Computed values

## reaction Ni(dmap)2* → Ni(dmap)* + dmap* on Ni/Si-terminated NiSi(111) precovered with 3.9 CH3 per nm², 1.54 nm² cell, dmap: 1-dimethylamino-2-propoxide
harmonic transition-state theory on RPBE//rev-vdW-DF2 results
remark: a bond is so stretched that an adsorbate may be little more than its pieces; the barrier may be far too high, as the path may not begin at the reactant's lowest pose; the saddle has no imaginary mode on a rigid slab; the layer rearranges into a higher form than its reference, and a lower one may exist; DFT didn't follow the whole path; may be too fast, as any rise to the separated fragments isn't counted
log10 of the forward rate constant in s⁻¹ (200 °C): -10.8
log10 of the forward rate constant in s⁻¹ (300 °C): -6.8
log10 of the forward rate constant in s⁻¹ (400 °C): -4.0

## HfO2 in Pca21, Si on Hf's site next to interstitial O, charge -1, spin 1/2, about C1 symmetry, nucleus: O with 3 Hf at 2.03 to 2.14 Å, 4.55 Å from the atom with the most spin
r2SCAN on HSE06 geometries results
remark: this charge is never the stable one; the electron may be partly the host's own
quadrupole coupling eQVzz/h of ¹⁷O: 1.64 MHz
net spin on the atom (in its Voronoi cell): 0.020 electrons

## amorphous 1:3:2 indium-gallium-zinc oxide, O atom (bonded to 1 In, 1 Ga and 1 Zn; 3.11 Å from the defect) at an O vacancy (charge 0; the missing O was bonded to 1 In, 1 Ga and 2 Zn; nearest metals In at 1.5 Å, Zn at 1.8 Å, Ga at 2.0 Å, Zn at 2.5 Å and Ga at 3.6 Å)
DFT (r2SCAN) results
remark: such values missed their lab check; a learned potential made the glass; the sign means little, as η is near 1
quadrupole coupling C_Q of ¹⁷O: -4.27 MHz
field-gradient asymmetry η: 0.98

## reaction Al(C2H5)* + H* → Al* + C2H6* on Al/Cu-terminated θ-CuAl2(101)
r2SCAN+rVV10//rev-vdW-DF2 results
remark: the same calculation in rev-vdW-DF2 missed its lab check
activation barrier from the separately adsorbed reactants: 1.61 eV

## CH<sub>3</sub>CH<sub>2</sub>OH* → CH<sub>3</sub>CH<sub>2</sub>O* + H* on Ru(0001) with 3.1 Me-amd per nm², 1.59 nm² cell, Me-amd: N,N'-dimethylacetamidinate
optB88-vdW//rev-vdW-DF2 results
remark: not checked against measurements
reaction energy (each species adsorbed separately): -0.25 eV

## (101)-oriented alpha-cristobalite SiO<sub>2</sub> with 4.9 Q3 Si-OH surface sites per nm², band of the bend of OH bonded to Si (mixed with the Si-O stretch of OH bonded to Si; motion of the slab's own bonds; one mode per cell) at the reacting site before the step B-O-H* + Hf(NMe2)4 → B-O-Hf(NMe2)3* + HNMe2 (earlier: BCl3 binds at O-H and loses Cl as HCl, then H2O replaces the grafted group's Cl with OH, releasing HCl (twice)), simulation cell of 1.6 nm²
r2SCAN+rVV10 results
remark: such values missed their lab check in r2SCAN+rVV10
harmonic wavenumber: 884 cm-1

## clean rutile TiO<sub>2</sub>(110) slab, ordered monolayer of the thiol C6H6S (R-SH → RS* + H*, R = phenyl, H* on a surface anion), grafting density 2.61 molecules/nm², 1 per simulation cell
rev-vdW-DF2 results
remark: this kind of calculation missed its lab check; sensitive to the slab's thickness
monolayer thickness (from the uncoated surface's top atom to the molecules', not counting H): 3.7 Å

## alpha-Al2O3 in R-3c, Hf on Al's site next to a vacancy of Al, charge +1, spin 3/2, about C1 symmetry, nucleus: O with 3 Al at 1.84 to 2.00 Å, 3.06 Å from the atom with the most spin
r2SCAN on HSE06 geometries results
remark: the ground state is unsure
quadrupole coupling eQVzz/h of ¹⁷O: -10.4 MHz
net spin on the atom (in its Voronoi cell): 0.665 electrons

## cubic In<sub>2</sub>O<sub>3</sub>, N replacing O paired with Ti replacing In, charge +3, spin 1/2, on the In site with 6 O at a mean 2.19 Å, about C1 symmetry, nucleus: O with 4 In at 2.09 to 2.30 Å, 3.24 Å from the atom with the most spin
r2SCAN on HSE06 geometries results
remark: in a test radical the isotropic part was over 25% off the all-electron value
isotropic ¹⁷O hyperfine coupling a: -2.87 MHz
axial ¹⁷O hyperfine coupling b (A∥ = a + 2b): -2.33 MHz

## H-passivated Si(111) (one H per top Si) with 1.7 per nm² of supplementary H, recoil ejection of H from the surface, topmost H, bonded to 1 surface Si atom, initial velocity along the outward normal, 1.15 nm² supercell, T = 0 K
DFT (r2SCAN) results
remark: on a coarse k-mesh that may miss the band edges
calculated band gap of the slab (before the kick): 1.52 eV

## gas-phase electron-impact dissociative ionization ZrCl<sub>3</sub>(NiPr<sub>2</sub>) + e⁻ → ZrCl<sub>2</sub>(NiPr<sub>2</sub>)⁺ (rearranged) + Cl + 2e⁻
r2SCAN-D4//ωB97X-D3(BJ) results
remark: not checked against measurements
thermochemical threshold energy at 0 K: 11.35 eV

## SnSSe/SnS<sub>2</sub> heterobilayer (SnSSe on top, ordered Se-Sn-S from the bottom) under interlayer sliding from AbC AbC to AbC BcA stacking, site order bottom to top, uppercase = anion, coherently strained layers
r2SCAN+rVV10 results
remark: not checked against measurements
interlayer binding energy (in AbC AbC stacking): 15.77 meV/Å²
sliding barrier (out of AbC AbC stacking): 19.93 meV per unit cell
sliding barrier per area (out of AbC AbC stacking): 1.686 meV/Å²
sliding barrier (out of AbC BcA stacking): 10.24 meV per unit cell
peak interlayer shear stress (out of AbC AbC stacking): 361 MPa

## amorphous 2:1:1 indium-gallium-zinc oxide, O atom (bonded to 1 In, 1 Ga and 1 Zn; 2.97 Å from the defect) at an O vacancy with one H 2.6 Å away (charge -1; as H on metal; the missing O was bonded to 2 In and 2 Zn; the metals nearest to the vacant site are Zn at 1.6 Å, In at 1.9 Å, In at 2.1 Å, Zn at 2.5 Å and Zn at 3.5 Å)
DFT (r2SCAN) results
remark: such values missed their lab check; a learned potential made the glass; metals trap two of the electrons, and in HSE06 such forms are almost never as stable as charge +1
quadrupole coupling C_Q of ¹⁷O: 5.40 MHz
field-gradient asymmetry η: 0.34

## oxygen vacancy near the HfO<sub>2</sub>/Ge(001) interface, d = 0.4 Å from interface 1 (upper Ge(001)/a-HfO<sub>2</sub> interface) into amorphous HfO<sub>2</sub>
hybrid DFT (HSE06) results
remark: one site in one model; one charge is only metastable; this method missed its lab check
transition level above valence band of Ge (0/-2): 0.81 eV

## amorphous 1:4:1 indium-gallium-zinc oxide, O atom (bonded to 1 In, 2 Ga and 1 Zn; 3.94 Å from the defect) at interstitial H (charge -1; as a hydroxyl; nearest metals Ga at 2.3 Å, Ga at 2.5 Å, Ga at 2.5 Å, Ga at 2.6 Å and Ga at 2.7 Å)
HSE06 on r2SCAN geometries results
remark: such values missed their lab check; a learned potential made the glass; it may ionize in a larger cell; metals trap two of the electrons, and in HSE06 such forms are almost never as stable as charge +1
quadrupole coupling C_Q of ¹⁷O: -5.08 MHz

## O-covered Ag(111) at a coverage of 10.4 O atoms/nm², starting from the clean surface, cell area 0.86 nm²
r2SCAN+rVV10 results
remark: a rebuilt layer, which a real surface needn't reach; from a provisional projection
mean ICOHP of the intact back bonds to Ag before the modification (surface Ag bonded to 1 O of the added atoms): -0.60 eV
mean ICOHP of the intact back bonds to Ag after the modification (surface Ag bonded to 1 O of the added atoms): -0.56 eV